Compound & Space group & Case & Functional & Result \\
\hline
Fe$_{4}$Pt$_{4}$Ni & I4/mmm & under 4 GPa & GGA-PBEsol & lattice parameter a 8.017 angstrom; c lattice constant 3.617 angstrom; theoretical density 15.18 g/cm³; average distance from each atom to its closest neighbor 2.592 angstrom; shortest Fe–neighbor distance in the first coordination shell 2.575 angstrom; maximum first-shell bond length around iron 2.713 angstrom \\
Zr2PbB & R-3m & - & HISS & calculated band gap 0.00 eV \\
L12-ordered Fe$_{3}$Pt & - & biaxial ε$_{∥}$ = +0.5%, (111) plane & r²SCAN & calculated band gap 0.00 eV \\
Nb$_{4}$Cu$_{3}$ & I4/mmm & - & r²SCAN & theoretical density 8.688 g/cm³; average distance from each atom to its closest neighbor 2.683 angstrom; lattice parameter a 2.760 angstrom; c lattice constant 28.21 angstrom; Nb-site bond distance averaged over the first neighbor shell 2.963 angstrom \\
InPbSb & P63mc & +3% biaxial strain in the (0001) plane & TM & calculated band gap 0.00 eV \\
AuGaS2 & I-42d & - & r²SCAN & cell volume per atom 21.4 Å³ per atom \\
Rh3Ni & P63/mmc & at 8 GPa & GGA-PBEsol & electronic DOS in a window of about ±0.2 eV centered on the Fermi energy 1.464 states/eV per atom; spin polarization near the Fermi level -10.45 %; largest atomic spin magnetic moment 0.837 μB \\
AuZn5Ga4 & R-3m & - & GGA-PBEsol & bulk modulus 80 GPa \\